Within r2SCAN+rVV10 shifted to the HSE06 gap, C16H22N8O (C2) is found to have an onset of direct absorption at 1 per μm of 4.16 eV, a calculated onset above band gap of 0.08 eV, an onset of direct absorption at 10 per μm of 4.24 eV, a direct absorption at 589 nm of 0.00 per μm and an efficiency of an ideal solar cell 0.5 μm thick by direct absorption of 0.0 %. Within r2SCAN shifted to the HSE06 gap, Na3Ba2NpO6 (C2/m) is found to have an onset of direct absorption at 1 per μm of 3.03 eV, a calculated onset above band gap of 0.05 eV, an onset of direct absorption at 10 per μm of 5.39 eV, a direct absorption at 589 nm of 0.00 per μm and an efficiency of an ideal solar cell 0.5 μm thick by direct absorption of 2.9 %.